{"formula": "Fe-Ni compound FeNi", "sg": "Pm-3m", "case": "with the lattice vectors of FePd", "xc": "PBE", "average nearest-neighbor distance [Å]": 2.640, "mean distance d_avg of the 8 nearest atoms from the Ni site [Å]": 2.640}
{"formula": "cadmium sulphate", "sg": "Cmcm", "case": "with the lattice vectors of MgSO4", "xc": "PBEsol", "average nearest-neighbor distance [Å]": 1.582, "mean distance d_avg of the 6 nearest atoms from the Cd site [Å]": 2.184}
{"formula": "NiAs2", "sg": "C2/c", "case": "+3% uniaxial strain along [001], other dimensions held", "xc": "PBEsol", "average nearest-neighbor distance [Å]": 2.306, "min. As–1NN distance [Å]": 2.306, "maximum first-shell As–neighbour separation r_max [Å]": 2.503}
{"formula": "lanthanum scandium tantalum oxide (LaScTa2O8)", "sg": "Cm", "case": "(001)-plane biaxial strain: +2%, cell clamped out of plane", "xc": "PBEsol", "average nearest-neighbor distance [Å]": 1.994, "min. La–1NN distance [Å]": 2.383, "maximum first-shell La–neighbour separation r_max [Å]": 2.685}
{"formula": "Cu-Au compound Cu3Au", "sg": "Pm-3m", "case": "with the lattice vectors of Ag3Au", "xc": "PBEsol", "average nearest-neighbor distance [Å]": 2.868, "mean distance d_avg of the 12 nearest atoms from the Cu site [Å]": 2.868}
{"formula": "ScBN2", "sg": "R3m", "case": "with the lattice vectors of InBN2", "xc": "PBE", "average nearest-neighbor distance [Å]": 1.734, "mean distance d_avg of the 4 nearest atoms from the Sc site [Å]": 2.061}
{"formula": "ordered GaTe0.5Se0.25S0.25", "case": "atomically thin sheet", "xc": "PBEsol", "average nearest-neighbor distance [Å]": 2.471, "height difference Δz between the highest and lowest atoms [Å]": 4.912, "lattice constant a [Å]": 3.863, "length of lattice vector b [Å]": 6.683, "mean distance d_avg of the 4 nearest atoms from the Ga site [Å]": 2.508}
{"formula": "magnesium lead oxide (MgPb2O3)", "case": "atomically thin sheet", "xc": "LDA", "average nearest-neighbor distance [Å]": 2.073, "height difference Δz between the highest and lowest atoms [Å]": 2.566, "lattice constant a [Å]": 5.579, "length of lattice vector b [Å]": 16.52, "mean distance d_avg of the 4 nearest atoms from the Pb site [Å]": 2.301}